First-principles data

alpha-germanium monoselenide in Pnma, no. 62, iodine atom occupying a selenium lattice site (I_Se) by r2SCAN+rVV10 -> Bader charge of the I atom (defect charge +1) -0.34 e